DFT results

PBEsol ΔSCF on r2SCAN geometries run on sinoite (Si2N2O), H in an interstitial position, charge +1, atom: N with 1 H at 1.04 Å and 3 Si at 1.83 to 1.85 Å, 1.0 Å from the defect (remark: such values missed their lab check) finished: N 1s core-electron binding energy shift (ΔCEBE) relative to the pristine lattice = 3.00 eV
PBE0-D3(BJ)//ωB97X-D3(BJ) run on gas-phase reaction Ru(C2H5)Cp(CO)2 + Si(NH2)4 → Ru(NHSi(NH2)3)(C2H5)(CO)2 + CpH, second reactant: a molecular model of an amino group; surface modeled: silicon nitride (remark: not checked against measurements; the saddle lies below the separated products; another of the model's groups binds in the highest saddle, which may lie too low) finished: enthalpy of activation at 298 K (singlet pathway, from separated reactants) = 79.2 kJ/mol
r²SCAN run on threefold-coordinated Si atom (neighbors Ge, O and Si) with F added near the interface of HfO2/SiO2 on Si0.5Ge0.5(001) biaxially strained to match Si, depth 0.4 Å in Si0.5Ge0.5, interface 4 = lower (001) Si0.5Ge0.5 face meeting SiO2 (remark: one site in one model; shallow levels aren't counted; a lower structure may be missing) finished: q (E_VBM ≤ EF ≤ E_CBM, Si0.5Ge0.5) = 0.00 e
BEEF-vdW on rev-vdW-DF2 geometries run on pristine (111) facet of Ir, ordered monolayer of the thiol C18H38S (R-SH → RS* + ½ H2, R = octadecyl) (remark: not checked against measurements; a thicker slab probably binds a little more strongly; a small difference, which magnifies errors) finished: reaction energy per additional molecule as coverage goes from 3.93 to 4.49 nm⁻² (negative if favourable) = -1.5 eV, reaction energy per additional molecule as coverage goes from 4.49 to 5.24 nm⁻² (negative if favourable) = -3.1 eV
a collision-limit estimate on CCSD(T)//PBE0-D3(BJ) with Lindemann falloff run on gas-phase reaction SiCl3CH2CHCH2 → CH2CHCH2 + SiCl3 (remark: not checked against measurements; the program warned about an electronic state) finished: upper bound on the rate constant as log10(k/s⁻¹), 300 °C, 100 Pa N2 = -10.9
r2SCAN ΔSCF on r2SCAN+rVV10 geometries run on (0001) face of ruthenium with 25% of its hcp hollows filled by oxygen in a 2×2 superstructure, Hf atom (in C11H13Hf; bonded to 11 C, and to O of the surface) of reacted HfCp2Me2 (split into C11H13Hf (on O) and CH3 (on Ru)), surface coverage 0.99 nm⁻² (remark: its lab check passed, but had no case like this; its calibration, in a metal, may not carry over; other products may be lower; less sure for a transition metal in a compound) finished: BE(Hf 4f7/2) relative to the Fermi edge with single-line experimental calibration = 15.69 eV
B2GP-PLYP-D3(BJ)//ωB97X-D3(BJ) run on the gas-phase dissociation AlF3(PMe3) → AlF3 + PMe3 (remark: not checked against measurements) finished: bond dissociation energy (BDE) at 0 K = 1.56 eV
PBEsol ΔSCF on r2SCAN+rVV10 geometries run on dried a-SiO2 with strained, exposed Si atoms and 1.4 free OH groups per nm², C atom (bonded to 2 H, O and C) of intact adsorbed SiMe3(OEt), surface coverage 0.69 nm⁻² (remark: not checked against measurements; one small patch, and a learned potential made the glass; the surface is metastable, as it has a lower form) finished: core-level C 1s binding-energy shift (relative to C bonded to 2 H, O and C in gaseous SiMe3(OEt)) = 0.84 eV
ωB97M-V/SMD//B3LYP-D4 run on the fifth transition state in the aqueous cleavage of the Ge-O bond of Ge(OH)2F-OSiH3 (a cluster model of SiGe's oxide) by HF, 3 further explicit waters, etchant at 1 mol/L, associative path; at this point: Ge-O breaks finished: Ge-O Wiberg bond order (bond to the leaving group) = 0.10, intrinsic atomic orbital (IAO) charge on the Ge center = 1.80 e, charge of the departing O atom in the intrinsic atomic orbital basis = -0.89 e
r2SCAN+rVV10 run on unsupported 2-cation-layer Hf0.5Zr0.5O2 (010) slab cleaved from the antipolar Pbca phase, orientation given in the axes of a 10.0 × 5.2 × 5.1 Å cell, Hf planes alternating with Zr planes, both faces clean (remark: not checked against measurements; the film left that phase as it relaxed, and what it became depends on the search) finished: average bond length of 2-fold coordinated O at the surface with the higher vacuum level = 1.95 Å, avg. O Bader charge (bound to 2 cations, higher-E_vac face) = -1.21 e, average bond length of 4-fold coordinated O at the surface with the higher vacuum level = 2.18 Å, avg. O Bader charge (bound to 4 cations, higher-E_vac face) = -1.36 e
DFT-LDA run on polar orthorhombic (Pca21) ZrO2 with Pb on 3.12% of the cation sites and compensating vacancies on 1.56% of the O sites, all stresses relaxed to zero, one SQS model Zr31PbO63, homogeneous (not domain-wall) switching with polar and spacer layers swapped (remark: the same calculation in r2SCAN+rVV10 missed its lab check; real films switch at far lower fields) finished: homogeneous-switching coercive field from the path's steepest slope, forward = 9.1 MV/cm, theoretical intrinsic coercivity from the steepest slope of the polarization-reversal path, backward = 6.8 MV/cm
ωB97X-D3(BJ) run on gas-phase encounter complex of WCl5 and Si(OCH3)(OSiH3)3 leading to W(CH3O)Cl4 and SiCl(OSiH3)3, doublet; second reactant: a molecular model of a methoxy group; surface modeled: silica finished: entropy relative to the separated reactants at 298 K and 1 bar = -220.3 J/(mol K), net Hirshfeld charge on the first reactant moiety = -0.07 e, fragment spin population of reactant 1 = 0.98
HSE06 on r2SCAN+rVV10 geometries run on monoclinic (P21/c) ZrO2 with Si on 3.12% of the cation sites, stress-free, one quasi-random Zr31SiO64 cell (remark: not checked against measurements) finished: offset of the highest occupied level from that of the polar Pca2_1 phase, aligned at the anions = 0.05 eV, ΔE_CBM vs polar Pca21 phase (anion alignment) = -0.22 eV
LAK on r2SCAN geometries run on amorphous InGaZnO4, In atom (bonded to 5 O; to 6 O without the defect; 2.94 Å from the defect) at interstitial H (charge -1; as a hydroxyl; nearest metals Ga at 2.2 Å, Zn at 2.4 Å, Ga at 2.4 Å, In at 2.9 Å and Ga at 3.0 Å) (remark: such values missed their lab check, which had only other elements; a learned potential made the glass; metals trap two of the electrons, and in HSE06 such forms are almost never as stable as charge +1; includes a lasting rearrangement of the glass) finished: nuclear quadrupole interaction constant C_Q(¹¹⁵In) = -184 MHz
B2GP-PLYP-D3(BJ)//ωB97X-D3(BJ) run on gaseous Zr(OiPr)4, name: tetraisopropoxozirconium (remark: not checked against measurements; the ion is at best metastable) finished: EA_adiab = -0.54 eV, first VDE of the corresponding monoanion = 1.01 eV
r2SCAN + dilute-defect thermodynamics run on AlSc in #221, Al excess of 0.2 at.% (remark: this method missed its lab check on diffusion in compounds; a lower path may exist) finished: total effective activation energy Q for diffusion by Sc_i at 300 °C, sum of interstitial formation and migration terms = 5.66 eV
HSE06 ΔSCF on r2SCAN+rVV10 geometries run on amorphous Al2O3 surface with OH at an areal density of 7.2 nm⁻², C atom (bonded to 3 H and N; one of 2 alike) of intact adsorbed 1,3-dimethylimidazol-2-ylidene, surface coverage 0.90 nm⁻² (remark: one small patch, and a learned potential made the glass; the surface is metastable, as it has a lower form) finished: binding energy Eb of the carbon 1s level with respect to the vacuum level of the surface without adsorbates (calibrated to one measured line) = 291.79 eV
ωB97X-D3(BJ) run on gaseous Zr(OMe)4(CO)⁺, doublet, cation of: carbonyltetramethoxozirconium finished: zero-point vibrational energy = 4.675 eV
r²SCAN run on amorphous phase of In-Ga-Zn-O with 2:1:1 cation stoichiometry, Ga atom (bonded to 4 O at 1.79 to 1.88 Å), non-defective cell, melt-quench realization 5 (remark: such values missed their lab check; a learned potential made the glass) finished: quadrupole interaction constant C_Q of the ⁷¹Ga nucleus = -14.5 MHz, quadrupolar asymmetry = 0.75
r2SCAN+rVV10//rev-vdW-DF2 run on loss of one H atom from adsorbed AlH2Cl to the Al/Ir-terminated IrAl(110) surface, leaving AlHCl* and H* (remark: the same calculation in rev-vdW-DF2 missed its lab check; a bond is so stretched that an adsorbate may be little more than its pieces) finished: Ea from the adsorbed reactant = 0.13 eV
B2GP-PLYP-D3(BJ)//ωB97X-D3(BJ) run on F-atom loss on electron ionization of gaseous ZnF(NH2) (products: Zn(NH2)⁺ + F + 2 e⁻) (remark: not checked against measurements) finished: thermochemical threshold at 0 K = 13.32 eV
rev-vdW-DF2 on r2SCAN+rVV10 geometries run on hydrogenated amorphous silicon carbonitride (SiCN:H) with 39% H (modelled as Si36N22C28H54), reaction Si-H + HF → Si-F + H2 of one molecule with one Si-H bond, at one 1.5 Å bond picked for a low transition state, with the attacked Si bonded to 1 H, 2 N and 1 C, and the leaving H to 1 Si (remark: the same calculation in r2SCAN+rVV10 missed its lab check on reaction energies; the glass is a bond-switching model) finished: energy of reaction (referenced to the free gas and pristine glass, with the byproduct desorbed to the gas phase, negative when favorable) = -1.51 eV
DFT-LDA run on monoclinic (P21/c) Hf0.5Zr0.5O2 with Be on 3.12% of the cation sites and compensating vacancies on 1.56% of the O sites, clamped to the polar phase's (001) plane at -2% biaxial strain, in its own lowest orientation, one quasi-random Zr16Hf15BeO63 cell (remark: not checked against measurements) finished: direction-averaged clamped-strain static permittivity = 17.6, static εzz at fixed strain, z along the film normal, the long axis along z and the twofold axis normal to z = 15.3, mean high-frequency relative permittivity = 5.11, smallest principal component of the clamped static dielectric tensor = 15.1, intermediate principal static dielectric constant at constant strain = 18.5, largest principal static dielectric constant at fixed strain = 19.1
CCSD(T)//PBE0-D3(BJ) run on gas-phase reaction SiMe3(acac) → SiMe3 + acac, acac: acetylacetonato (remark: not checked against measurements) finished: BDE at 298 K = 409.9 kJ/mol
r²SCAN run on TaN in #187, structure type WC, shear plane (0001), shear direction [2-1-10], other σij = 0 (remark: past the first instability in r2SCAN) finished: length of the most stretched Ta–N bond at 17.5% shear strain = 2.441 Å, length of the most stretched Ta–N bond at 21% shear strain = 2.494 Å, length of the most stretched Ta–N bond at 24.5% shear strain = 2.548 Å, length of the most stretched Ta–N bond at 28% shear strain = 2.605 Å, length of the most stretched Ta–N bond at 31.5% shear strain = 2.663 Å
rev-vdW-DF2 run on TaI5 on an otherwise clean Cu(111) surface, coverage 1.14 × 10¹⁴ cm⁻², molecular state (remark: the same calculation in r2SCAN+rVV10 missed its lab check) finished: energy of adsorption, negative when adsorption is favorable = -3.23 eV
PBEsol + SOC + Landauer transport run on W/W5Si3/W trilayer of bcc W(110) and approximately 10 Å of W5Si3 quenched from the melt, lowest-energy of 3 small samples, layers listed bottom to top, close-packed rows parallel (remark: the same calculation in r2SCAN missed its lab check on sharp joins of pure metals; a learned potential made the glass; the film has at least partly crystallized) finished: RA product = 3.45 fΩ m², R̄ = 71.9 %, area-normalized Landauer conductance = 0.2087 ×10¹⁵ S/m²
PBEsol on r2SCAN geometries run on Cu atom dissolved interstitially in amorphous TeO2, charge q = +1, EF − E_VBM = Eg/2, mean of the per-cell minimum-energy sites (remark: not checked against measurements; a learned potential made the glass) finished: incorporation energy with respect to bulk Cu = 0.40 eV, E_sol (ref. free Cu atom) = -3.67 eV
r²SCAN run on monoclinic P21/c HfO2 with uncompensated V_O on 3.12% of the O sites, lattice-matched to the (001) plane of the polar phase at +2% biaxial strain, in its own lowest-energy orientation, Hf32O62 supercell (remark: not checked against measurements) finished: direction-averaged clamped-strain static permittivity = 17.9, static permittivity normal to the film at fixed strain, with its long axis in the film's plane and its twofold axis in the film's plane = 20.4, mean high-frequency relative permittivity = 4.96, smallest principal component of the clamped static dielectric tensor = 15.0, intermediate principal static dielectric constant at constant strain = 18.2, largest principal static dielectric constant at fixed strain = 20.5
LC-ωPBE-D3(BJ)/SMD//B3LYP-D4 with no outer waters run on aqueous conversion of [In(SO3)(H2O)5]⁺ (pentagonal bipyramidal, singlet, ligand bound by 2 O) to [In(SO3)(H2O)4]⁺ (octahedral, singlet, ligand bound by 2 O), balanced by liquid water; ligand, in any protonation state: sulfite (remark: not checked against measurements) finished: standard Gibbs energy difference (products − reactants) at 25 °C = -3.8 kJ/mol
CCSD(T)//ωB97X-D3(BJ) run on the gas-phase ligand exchange WF6 + Si2H6 → WHF5 + SiH3SiH2F (remark: not checked against measurements; its basis overbinds saddles with such heavy atoms, so the barrier is probably too low) finished: enthalpy of activation at 298 K (singlet pathway, from separated reactants) = 109.5 kJ/mol
r2SCAN+rVV10//rev-vdW-DF2 run on ligand transfer from Al(CH3CH(CH2)CH3)3I* to TaI4* giving Al(CH3CH(CH2)CH3)2I* and Ta(CH3CH(CH2)CH3)I4* on Al-terminated Al3Ta(110) (remark: this method puts whole depositions too far uphill) finished: reaction energy E_rxn, non-interacting separate adsorbates = 0.60 eV